Calculated properties

Cs3AgF4 (Immm) by r2SCAN+rVV10 => E_f -2.5 eV atom⁻¹
ordered Sn0.5Si0.125Ge0.375 (P3m1) by DFT (PBEsol) => E_f 0.1 eV atom⁻¹
Co3Mo2NiSi6 (Pm) by WC (remark: doubtful: it includes the strain energy of another functional's geometry) => E_f -0.4 eV atom⁻¹
Sr2MgPd4Sb3 (P-4m2) by r2SCAN meta-GGA => E_f -0.9 eV atom⁻¹